DFT results

Q: What does B3LYP-D4/C-PCM with no outer waters give for the aqueous species Bi(H3SiO4)2(H2O)3⁺ (roughly square pyramidal, singlet, ligand bound by 2 O, protonated at O ×6; ligand, in any protonation state: silicate)?
A: The shortest Bi–O(ligand) bond length is 2.126 Å, the longest Bi–O ligand donor-atom distance is 2.160 Å, the shortest Bi–OH2 bond length is 2.451 Å and the maximum Bi–O(water) bond length is 2.686 Å.